DFT results

When an O atom (neighbours Ga at 1.82 Å (which has 4 O), In at 2.08 Å (5 O), In at 2.23 Å (6 O); 3.39 Å from the defect) at an O vacancy (charge 0; the missing O was bonded to 3 In and 1 Zn; nearest metals Zn at 1.7 Å, In at 1.8 Å, In at 2.2 Å, In at 2.6 Å and Zn at 3.5 Å) in amorphous multicomponent oxide with In, Ga and Zn cations in a mole ratio of 2:1:1 (1 eV broadening, energy scale calibrated to ZnO's measured peak) is calculated with r2SCAN with half a core hole (remark: such values missed their lab check; a learned potential made the glass), the O K-edge XANES onset energy at σ = 0.25 Mb is 531.25 eV, the E_centroid (O K-edge XAS, 528–548 eV) is 538.63 eV, the O K-edge XAS peak position (1st of 2 peaks) is 534.3 eV and the E_peak (O K-edge XAS, 2nd of 2 peaks) is 538.0 eV. When AlMe3 adsorbed on GaN(0001), with OH on three in four of the top Ga atoms and H2O on the rest (coverage 0.95 per nm², reacted: split into AlCH3 (on O) and C2H6 (unbound), 2 Al-C bonds opened and 1 C-C bond formed) is calculated with RPBE-D3//r2SCAN+rVV10 (remark: not checked against measurements; electrons probably enter the slab's conduction band, so it's sensitive to the cell and method; the slab has an unscreened polarization field; counts from the monomer, though the vapour can be largely dimers; the surface is metastable, as it has a lower form; other products may be lower), the energy of reactive adsorption from the gas phase, negative for exothermic adsorption is -1.33 eV. When cubic molybdenum (Mo) (Im-3m) (in compression along [100], other stresses relaxed) is calculated with GGA-PBEsol, the compressive Cauchy stress at a compressive strain of 11% is 39.8 GPa, the compressive Cauchy stress at a compressive strain of 12% is 39.2 GPa and the compressive Cauchy stress at a compressive strain of 14% is 34.4 GPa. When a Zr atom (bonded to 4 N, and to O and Ir of the surface) of intact adsorbed Zr(NMe2)4 on Ir(111), with a quarter layer of O in fcc hollows (2×2) (coverage 0.98 per nm²) is calculated with r2SCAN ΔSCF on r2SCAN+rVV10 geometries (remark: not checked against measurements; less sure for a transition metal in a compound), the core-level Zr 3d5/2 binding-energy shift (relative to Zr bonded to 4 N in gaseous Zr(NMe2)4, after adding the adsorbate-free surface's work function) is 0.63 eV, the initial-state part of the Zr 3d5/2 shift (relative to Zr bonded to 4 N in gaseous Zr(NMe2)4, after adding the adsorbate-free surface's work function) is 2.71 eV and the final-state (screening) part of the Zr 3d5/2 shift (relative to Zr bonded to 4 N in gaseous Zr(NMe2)4, after adding the adsorbate-free surface's work function) is -2.08 eV. We ran PBEsol on r2SCAN+rVV10 geometries on a free-standing α-PbO2-type (Pbcn) SnO2(100) slab with 6 cation layers (indexed on a 4.7 × 5.7 × 5.2 Å cell, with 2 HF taken up on each face per 30 Å² cell) (remark: not checked against measurements; sensitive to the arrangement of H) and found that its absolute vacuum-level difference between the two surfaces is 0.00 eV. When perovskite-structured BaTiO3 ((110) film at -2% biaxial strain, space group Amm2, pseudocubic axes a ≤ b, single domain at 0 K and fixed strain) is calculated with GGA-PBEsol (remark: the same calculation in r2SCAN+rVV10 missed its lab check; the cell is polar, so this may be a frozen ferroelectric's response), the avg. static dielectric constant κ is 111, the static relative permittivity along the film normal is 40.6, the εa(0) is 46.8, the static relative permittivity along the b axis is 47.0 and the static permittivity parallel to the c axis is 238. We ran HSE06 on r2SCAN geometries on an O atom (neighbours Ga at 1.84 Å (which has 4 O), Ga at 1.91 Å (3 O), Ga at 1.96 Å (5 O); 3.35 Å from the defect) at an O vacancy holding one H (charge -1; as H on metal; the missing O was bonded to 3 Ga; nearest metals Ga at 1.6 Å, Ga at 1.8 Å, Ga at 2.1 Å, Ga at 3.4 Å and Ga at 3.4 Å) in amorphous gallium zinc oxide with an atomic Ga:Zn ratio of 5:1 (remark: such values missed their lab check; a learned potential made the glass; metals trap two of the electrons, and in HSE06 such forms are almost never as stable as charge +1) and found that its ¹⁷O C_Q is 5.28 MHz and its quadrupolar asymmetry is 0.35. When the reaction Rh(CH2CHCH2)(CO)2(g) + 3 O3(g) → Rh(s) + 5/6 CH3CHCH2(g) + 5/2 CO2(g) + 3 O2(g) is calculated with RPBE//rev-vdW-DF2 (remark: this method missed its lab check, putting depositions too far uphill), the electronic energy of reaction is -11.66 eV, the Gibbs free energy change at 200 °C for gaseous reactants and products each at 1 bar is -12.97 eV, the Gibbs free energy change at 300 °C for gaseous reactants and products each at 1 bar is -13.26 eV and the Gibbs free energy change at 400 °C for gaseous reactants and products each at 1 bar is -13.54 eV. We ran HISS on an O vacancy near the interface of amorphous ZrO2 on amorphous Al2O3 (0.5 Å into the amorphous Al2O3 from interface 2, at a site bonded to 2 Al + 1 Zr, Fermi level at the VBM of amorphous ZrO2, against O2 molecules) (remark: one site in one model; a nearby site is lower; a lower state of another sort isn't counted; a lower structure may be missing; not checked against measurements) and found that its defect formation energy in charge state +2 is -1.27 eV. When the fluorite CoSi2 Σ11 (113)[1-10] symmetric tilt boundary with Ru replacing Si (2.13 solute atoms per nm²) is calculated with PBEsol + Landauer transport (remark: the same calculation in r2SCAN missed its lab check on pure metals' clean boundaries; may not be converged), the added area-specific resistance vs. the undoped boundary is -0.010 fΩ m², the area-specific resistance is 1.86 fΩ m², the mean electron reflectance is 60.1 % and the G/A (Landauer) is 0.3229 ×10¹⁵ S/m². We ran PBEsol ΔSCF on r2SCAN+rVV10 geometries on a surface O atom (bonded to H and 2 Al, and to Hf of the adsorbate; donating 2 H bonds to O; level with the adsorbate-free surface's top heavy atom; one of 2 alike) beside the adsorbed product of the step O-H* + HfCl4 → O-HfCl3* + HCl on hydroxylated α-Al2O3(0001) slab carrying 15.3 bridging OH groups per square nanometer of surface (coverage 0.73 per nm²) (remark: its lab check passed, but had no case like this; the product may have lower forms) and found that its oxygen 1s ionisation energy referred to the adsorbate-free surface's vacuum level after calibration against a single measured line is 535.97 eV and its O 1s binding energy shift relative to the substrate peak is 1.63 eV. We ran scalar-relativistic ωB97M-V on a two-atom system of uncharged Ne and Cl in free space (lowest electronic state found, relative to the separate atoms) (remark: not checked against measurements) and found that its interaction potential at an internuclear distance of 1.5 Å is 6.262 eV, its interaction potential at an internuclear distance of 1.6 Å is 4.331 eV, its interaction potential at an internuclear distance of 1.8 Å is 2.005 eV, its interaction potential at an internuclear distance of 2 Å is 0.897 eV, its interaction potential at an internuclear distance of 2.2 Å is 0.383 eV and its interaction potential at an internuclear distance of 2.4 Å is 0.151 eV. When one K atom on a perfect, vacancy-free 1T-ZrS2 ML sheet (freestanding) (where it lands, in a periodic sheet of 48 atoms) is calculated with r2SCAN+rVV10 (remark: the spin state depends on the k-mesh), the highest occupied eigenvalue aligned to the electrostatic vacuum potential on the atom's side is -4.18 eV and the lowest unoccupied molecular orbital (LUMO) energy with respect to the vacuum on the atom's side of the sheet is -4.10 eV. We ran RPBE//rev-vdW-DF2 on dissociation of adsorbed AlH(N(CH3)2) into adsorbed AlH and adsorbed N(CH3)2 on Al/Rh-terminated RhAl(110) and found that its forward barrier Ea,fwd, referenced to the adsorbed reactant is 1.44 eV. When a surface Al atom (bonded to 6 Ni and 4 Al, and to O and C of the adsorbate; 0.1 Å above the adsorbate-free surface's top heavy atom) beside reacted Cr(CO)6 (split into C5CrO5 (on Al and Ni) and CO (on Ni)) on clean NiAl(110) slab (coverage 1.08 per nm²) is calculated with RPBE ΔSCF on r2SCAN+rVV10 geometries (remark: its lab check passed, but had no case like this; other products may be lower), the Al 2p3/2 binding energy shift relative to the substrate peak is 0.55 eV. We ran HSE06-D3(BJ)//r2SCAN+rVV10 on the ligand transfer F* + HCl → Cl* + HF, which hands Cl to a top Zr atom (originally bonded to 6 F) on (-111) face of β-ZrF4 (1.80 nm² cell) (remark: r2SCAN+rVV10 missed its lab check on barriers) and found that its activation barrier relative to the adsorbed state is 0.60 eV, its ETS − E_separated reactants is 0.21 eV, its barrier for the reverse step, starting from the adsorbed products is 0.17 eV and its effective activation energy Ea,eff (largest uphill climb from any state to a later one, desorption included) is 0.60 eV. When the gas-phase oxidative-addition pathway from Ru(CO)4 + CH3OH to RuH(CH3O)(CO)4 is calculated with transition-state theory with Eckart tunneling on PBE0-D3(BJ)//ωB97X-D3(BJ) (remark: the same calculation in ωB97M-V missed its lab check on rates; may be far slower at low pressure), the log10(k∞/cm³ molecule⁻¹ s⁻¹) at 100 °C is -24.7, the log10(k∞/cm³ molecule⁻¹ s⁻¹) at 200 °C is -22.6, the log10(k∞/cm³ molecule⁻¹ s⁻¹) at 300 °C is -21.2 and the log10(k∞/cm³ molecule⁻¹ s⁻¹) at 400 °C is -20.2. When gaseous Y(SiH3)Cl (name: chloro(silyl)yttrium) is calculated with ωB97M-V//ωB97X-D3(BJ) (remark: not checked against measurements), the adiabatic ionization energy is 6.32 eV. We ran RPBE//rev-vdW-DF2 on CH3CNHC(ads) → CH3CNC(ads) + H(ads) on the Ru(10-15) surface and found that its forward barrier Ea,fwd, referenced to the adsorbed reactant is 1.27 eV. When antisite Si on the Hf sublattice (Si_{Hf}) in tetragonal hafnium(IV) silicate (HfSiO4) (I41/amd) (charge +2, spin 1, about C1 symmetry, nucleus: O with 1 Si at 1.72 Å and 1 Hf at 2.38 Å, with the most spin) is calculated with DD-PBE0 on HSE06 geometries (remark: a lower, rearranged state exists), the a_iso(¹⁷O) is -23.9 MHz, the axial component of the ¹⁷O hyperfine tensor, (A∥ − A_iso)/2 is -65.4 MHz, the ¹⁷O quadrupole coupling constant is -14.4 MHz and the integrated spin magnetization in the atom's Voronoi volume is 0.883 electrons. We ran r²SCAN on W (Im-3m) (remark: not checked against measurements) and found that its ρλ at constant λ is 8.88 ×10⁻¹⁶ Ω m². We ran GGA-PBEsol on the band of the symmetric Hf-Cl stretch of Cl bonded to Hf (one mode per cell) at the reacting site after the step C-H* + HfCl4 → C-HfCl3* + HCl on diamond(111) with 1 ML of H (one on each surface C atom) (0.9 nm² cell) (remark: not checked against measurements; the product may have lower forms; less sure, as it couples to atoms that were held) and found that its infrared band strength per cell for out-of-plane polarisation is 17 km/mol. We ran PBEsol on r2SCAN+rVV10 geometries on an m-HfO2 (001) slab in vacuum (P21/c, 6 cation layers) (with 1 × (O replaced by NH) on each face per 26 Å² cell) (remark: not checked against measurements) and found that its specific surface energy (mean of both faces, relative to the crystal and free NH3 and H2O at 0 K) is 2.30 J/m², its formation energy relative to bulk monoclinic P21/c and gas-phase NH3 and H2O at 0 K is 631.3 meV per cation and its E_sub per O replaced by NH (referenced to the clean slab, NH3 consumed, H2O formed, negative if favored) is 0.992 eV. When the vapor-phase elimination of atomic I from AlI3 to give AlI2 is calculated with ωB97M-V//ωB97X-D3(BJ) (remark: not checked against measurements), the bond dissociation energy (BDE) at 0 K is 3.31 eV. We ran PBEsol ΔSCF on r2SCAN+rVV10 geometries on a C atom (in CH3; bonded to 3 H, and to 2 Ru of the surface) of reacted SiMe3(NHSiMe3) (split into C5H16NSi2 (on Ru) and CH3 (on Ru)) on clean RuAl(110) slab (coverage 1.00 per nm²) (remark: not checked against measurements; other products may be lower) and found that its core-level C 1s binding-energy shift (relative to C bonded to 3 H and Si in gaseous SiMe3(NHSiMe3), after adding the adsorbate-free surface's work function) is -0.89 eV. We ran r2SCAN+rVV10 on the reaction PH3(g) → PH2* + H* (dissociative adsorption) at the two atoms of one dimer (bare Si and bare Si) on clean Si(001)-2×1 having a lone tin atom in the subsurface position just under the site (2.36 nm² cell) (remark: this method missed its lab check on barriers; the adsorbed state is at another site) and found that its activation barrier relative to the adsorbed state is 0.75 eV. We ran r²SCAN on a N–F defect pair (N_{C}–F_{i}) in 4H-carborundum (in its lowest form at each charge) (remark: the pair may not be bound; not checked against measurements) and found that its lowest principal elastic dipole moment at charge +2 and EF = Ev (positive sign: defect expands the lattice) is 5.9 eV, its intermediate principal component of the defect elastic dipole in charge state +2, Fermi energy at the valence-band maximum, positive for a defect that expands the host is 6.6 eV and its P_max(q = +2, EF = E_VBM), largest eigenvalue of the elastic dipole tensor (positive = expansion) is 18.9 eV. We ran LDA on anatase-type TiO2 doped with 2 Ti-site Sb and 2 O-site N per 8 formula units (lowest arrangement found, stress-free, space group Pmm2, the ideal anatase cell's axes a ≤ b) (remark: the same calculation in PBEsol on the r2SCAN+rVV10 structure missed its lab check) and found that its high-frequency dielectric constant along a is 6.84, its clamped-ion permittivity along the b axis is 6.11 and its ε∞ (E ∥ c) is 6.42. We ran r2SCAN with semicore states on an O atom (bonded to 2 In and 2 Zn at 2.02 to 2.18 Å) in amorphous In-Zn oxide (In:Zn = 1:1) (defect-free, quenched sample 4) (remark: such values missed their lab check; a learned potential made the glass) and found that its ¹⁷O C_Q is -2.37 MHz. We ran PBE0-D3(BJ) on the gas-phase reaction SiMe2(NMe2)2 + HF → SiMeF(NMe2)2 + CH4 and found that its magnitude of the imaginary frequency at the transition state is 854 cm^-1, its d(F-H) of the breaking bond in the transition state is 1.205 Å, its d(Si-C) of the breaking bond in the transition state is 2.175 Å, its RTS(C-H) for bond formation is 1.308 Å and its RTS(Si-F) for bond formation is 2.104 Å. We ran ωB97M-V without VV10//ωB97X-D3(BJ) on gaseous Ta(OH) (name: hydroxotantalum) and found that its dipole moment μ is 1.33 D. We ran PBEsol on rescaled r2SCAN geometries on a freestanding NW (wire axis ∥ [100], D = 1.66 nm) of cubic nickel disilicide (NiSi2) (Fm-3m) (90 atoms per repeat, as Ni30Si60) and found that its density of states at the Fermi level is 0.377 states/(eV atom).